With RPBE//rev-vdW-DF2, we obtain for HCHO(ads) → CH₂(ads) + O(ads) on NiSi(010) (Ni/Si termination, b < a < c) (remark: not checked against measurements) a ΔE_rxn (species adsorbed separately) of -0.96 eV. Calculations on SiCl(CH₃)₃(a) → SiCl(CH₃)₂(a) + CH₃(a) on the ruthenium (0001) surface with rev-vdW-DF2 (remark: not checked against measurements) yield a ΔE_rxn (species adsorbed separately) of -1.07 eV. Calculations on the reaction AsH2C(CH3)3(g) → AsHC(CH3)3* + H* (dissociative adsorption) at neighbouring atoms of two dimers in one row (bare Ge and bare Ge) on 2×1 reconstruction of the clean Si(001) surface (2.36 nm² slab cell) with rev-vdW-DF2//r2SCAN+rVV10 (remark: not checked against measurements; the path was followed in a higher electronic state) yield a reaction energy ΔE, separated reactants → product of -1.37 eV. Calculations on the reaction AlH(acac)* → Al(acac)* + H* on Ni(111) (acac: acetylacetonate) with optB88-vdW//rev-vdW-DF2 (remark: this method puts whole depositions too far uphill) yield a ΔE_rxn (species adsorbed separately) of -0.16 eV. With rev-vdW-DF2, we obtain for Mo(NH₂)Br₂* → Mo(HBr)(NH)Br* on the Mo/N-terminated β-Mo₂N(001) surface (remark: this method puts whole depositions too far uphill; the program warned about an electronic state) a ΔE_rxn (species adsorbed separately) of 1.73 eV. Calculations on the etch step (*O)SiF3 + HF(g) + NH3(g) → *OH + NH3(g) + SiF4(g) (HF breaking the last Si-O back bond, with NH3 as the proton's relay; once the site has reacted with 1 HF) on amorphous SiO2 with 4.1 F per nm² (at the Si that starts bonded to F at 1.56, F at 1.57, F at 1.57 and O at 1.61 Å, whose 1.61 Å bond breaks, 1.45 nm² cell) with RPBE//r2SCAN+rVV10 (remark: not checked against measurements; one patch of a glass that a learned potential made; one site of one small amorphous model; the surface is metastable, as it has a lower form) yield a reaction energy from separated reactants to separated products of -0.62 eV, a ΔE on going from isolated reactants to isolated products at the preferred site among those tested of -0.63 eV, a reaction energy ΔEr (free reactants to adsorbed products, desorption excluded) of -0.86 eV and a product desorption energy (total for both gas molecules) of 0.24 eV. Calculations on the etch step *IrCl2 + *Cl → IrCl3(g) (the Ir is an adatom, and takes Cl from the terrace) on Ir(111) with 3.9 Cl per nm² on its terrace (1.02 nm² cell) with r2SCAN+rVV10 (remark: not checked against measurements) yield a reaction energy to the adsorbed products, before desorption of -0.10 eV. Calculations on SiH₃CH₂CHCH₂* → CH₂CHCH₂* + SiH₃* on Co/Si-terminated CoSi(100) with r2SCAN+rVV10//rev-vdW-DF2 (remark: not checked against measurements; the slab's lower magnetic state isn't used) yield a ΔE_rxn (species adsorbed separately) of -0.30 eV. Calculations on NO* + * → N* + O* on Rh(211), with * a surface site with r2SCAN+rVV10//rev-vdW-DF2 (remark: not checked against measurements; the slab's lower magnetic state isn't used) yield a ΔE_rxn (species adsorbed separately) of -1.21 eV. Calculations on the reaction MoCl5 → MoCl4* + Cl* on clean (0001) facet of Co (lateral cell area: 0.84 nm²) with rev-vdW-DF2//r2SCAN+rVV10 (remark: not checked against measurements; its electronic state is in doubt) yield a reaction energy with the products still adsorbed and the surface annealed, referenced to the separated reactants of -4.76 eV. Calculations on the reaction Si-O + H2O → Si-OH + H-O of one molecule with one Si-O bond in porous OSG (SiCOH) with CH3/Si = 2/3 (Si₂₇C₁₈O₄₅H₅₄ cell) (single typical site: bond length 1.63 Å, Si under attack with 3 O and 1 C neighbors, departing O with 2 Si neighbors and a bond angle of 134°) with PBE0-D3(BJ) on r2SCAN+rVV10 geometries (remark: the same calculation in r2SCAN+rVV10 missed its lab check on reaction energies; the glass is a bond-switching model) yield an energy change on reaction, starting from the free gas and the gas-free glass (negative when favoured) of -0.10 eV. With optB88-vdW//rev-vdW-DF2, we obtain for the bond scission of adsorbed Al(CH₃)I that gives Al(CH₃)* and I* on molybdenum (111) (remark: this method puts whole depositions too far uphill) a ΔE_rxn (species adsorbed separately) of -0.55 eV. With RPBE//rev-vdW-DF2, we obtain for CH₃CCH₂_ads → CH₃CCH_ads + H_ads on silicon-terminated TiSi₂(111) with the C54 structure (remark: not checked against measurements) a ΔE_rxn (species adsorbed separately) of -0.04 eV. Calculations on the reaction MoOF4 → MoOF3* + F* at a full inhibitor layer of bis(dimethylamino)dimethylsilane (bound by SiMe2(NMe2)2 + H* → SiC4H12N* + C2H7N; 1.8 per nm²) on a-Al₂O₃ (7.2 OH/nm²) (lateral cell area: 1.11 nm²) with optB88-vdW//r2SCAN+rVV10 (remark: not checked against measurements; one patch of a glass that a learned potential made; the slab has a lower form) yield a reaction energy to the adsorbed products, relative to the separated reactants of -1.36 eV. Calculations on the reaction Ta-N + HF → Ta-F + H-N of one molecule with one Ta-N bond in a-Ta₃N₅ (mean from a sample of 3 typical bonds) with r2SCAN on r2SCAN+rVV10 geometries (remark: the same calculation in r2SCAN+rVV10 missed its lab check on reaction energies; a learned potential made the glass; the search is unsure in glasses with a metal; many such bonds gave no path; at some sites the attacked bond doesn't fully break; at some sites the search may have missed a lower form) yield an energy change on reaction, starting from the free gas and the gas-free glass (negative when favoured) of 0.05 eV. With rev-vdW-DF2, we obtain for the reaction Al(acac)(CH3)2* → Al(acac)(CH3)* + CH3* on Al/Sc-terminated Al3Sc(111) (acac: acetylacetonate) (remark: this method puts whole depositions too far uphill) a ΔE_rxn (species adsorbed separately) of -0.04 eV.